Computed values

triclinic Mg5N8Ta2Zr [P-1] by DFT-r2SCAN (remark: without LO-TO splitting) => top zone-centre optical mode 768 1/cm